Simulation summary

OH-terminated α-cristobalite SiO₂(101) with 4.9 single Si-OH groups per nm², band of the N-H stretch of NH bonded to Hf and N (one mode per cell) at the reacting site after the step O-HfCl3* + Me2NNH2 → O-HfCl2(NHNMe2)* + HCl (earlier: HfCl4 binds at O-H and loses Cl as HCl), cell area 1.6 nm² | DFT (PBEsol) (remark: such values missed their lab check in r2SCAN+rVV10; the product may have lower forms) | ω_harm 3405 1/cm
diamond cubic Si, nickel-bismuth pair (Niᵢ–Bi_Si), μ_tot(q = +1) = 0 μB, μ_tot(q = 0) = 1 μB | hybrid DFT (HSE06) (remark: the pair isn't bound at some charges; such values missed their lab check) | Franck–Condon shift d_FC in charge state +1, from the geometry of charge state 0 0.02 eV | HR factor, q = +1, starting at the q = 0 geometry 0.82 | ħω_eff, charge state q = +1, along the +1/0 configuration coordinate 27 meV | Franck–Condon shift d_FC in charge state 0, from the geometry of charge state +1 0.02 eV | HR factor, q = 0, starting at the q = +1 geometry 0.76 | ħω_eff, charge state q = 0, along the +1/0 configuration coordinate 24 meV